DFT results

HISS+SOC gives a tetragonal Ta₅Pd(101) slab (P4/mmm, tetragonal) (slab thickness = 12.4 Å) a near-Fermi-level density of states (DOS, window half-width ≈ 0.2 eV) of 0.706 states/eV per atom.
r²SCAN gives a tetragonal Ti₃Ru₂(110) slab (P4/mmm, tetragonal) (slab thickness = 4.3 Å) a near-Fermi-level density of states (DOS, window half-width ≈ 0.2 eV) of 0.718 states/eV per atom.